First-principles data

| formula | space group | system | theory | r²SCAN adsorption energy E<sub>ads</sub> of molecularly adsorbed H<sub>2</sub> [eV] |
|---|---|---|---|---|
| BiTiNbO<sub>6</sub> (210) surface | #33 | - | r²SCAN | -0.14 |
| Nd<sub>3</sub>Mg<sub>4</sub>Ga<sub>4</sub> (100) surface | #71 | - | r²SCAN | -0.17 |
| Mn<sub>2</sub>Sc<sub>2</sub>O<sub>7</sub> (110) surface | #227 | - | r²SCAN | -0.15 |
| Ca3PdGe3 | Cmcm | (010) surface | r²SCAN | -0.06 |
| Zn<sub>3</sub>SeS<sub>2</sub> (010) surface | #9 | - | r²SCAN | -0.06 |
| low-temperature orthorhombic La<sub>2</sub>CuO<sub>4</sub> (010) surface | - | - | r²SCAN | -0.17 |
| β-LiAsSe<sub>2</sub> (010) surface | - | - | r²SCAN | -0.07 |
| MAX-phase Cr<sub>2</sub>GaN (10-10) surface | - | - | r²SCAN | -0.22 |